Task: estimate the LC-ωPBE result for a C dangling bond (backed by three Si, a C adatom on the hollow site) near the interface of SiO2 on the polar faces of 4H-SiC (model 4) (0.5 Å into the amorphous SiO2 from interface 1, the Si face, (0001), of 4H-SiC against SiO2, total charge 0, reaction: C• + H2 → C-H + H) (remark: one path at one site in one model; the released atom ends up bonded, not free; the same calculation in HSE06 missed its lab check).
Answer: E_a,fwd 0.52 eV, reverse barrier 3.12 eV and reaction energy, ΔE -2.60 eV

Task: estimate the HISS result for an ordinary near-interfacial Si-Si bond in atomistic model 2 of SiO2 on a Si(001) substrate (1.9 Å into the Si from interface 1, total charge 0, reaction: Si-Si + H2O → Si-OH + H-Si) (remark: one path at one site in one model; not checked against measurements).
Answer: E_a,fwd 1.98 eV, reverse barrier 2.53 eV and reaction energy, ΔE -0.56 eV

Q: What does r2SCAN give for a Si dangling bond (backed by three Si, a centre of the Pb family) near the interface of Si0.75Ge0.25(110)/SiO2 interface with Si0.75Ge0.25 pseudomorphically strained to Si (0.7 Å into the Si0.75Ge0.25 from interface 2, total charge +1, reaction: Si-H + H on an anion → bare Si + H2) (remark: one path at one site in one model; the H2 is bound to the site; the same calculation in HSE06 missed its lab check)?
A: The E_a,fwd is 0.45 eV, the reverse barrier is 0.12 eV and the reaction energy, ΔE is 0.33 eV.

Task: estimate the r2SCAN+rVV10 result for a Si dangling bond with three Si back-bonds in the near-interface region of Si(001) covered by HfSiO4 (0.6 Å into the Si from interface 1, the upper (001) face of Si against HfSiO4, total charge 0, reaction: Si• + H2O → Si-OH + H) (remark: one path at one site in one model; the released atom ends up bonded, not free; an end point may not be fully relaxed; more than one step, with one saddle converged; the path dips below its start; the reactants have a lower arrangement; not checked against measurements).
Answer: E_a,fwd 0.70 eV

Q: What does HSE06 give for a regular O atom near the interface of amorphous SiO2 on amorphous InGaZnO4 (3.0 Å into the amorphous SiO2 from interface 2, total charge +1, reaction: O-H → H on another O, sought towards the channel's middle) (remark: one path at one site in one model; not checked against measurements)?
A: The E_a,fwd is 0.12 eV, the reverse barrier is 0.33 eV and the reaction energy, ΔE is -0.21 eV.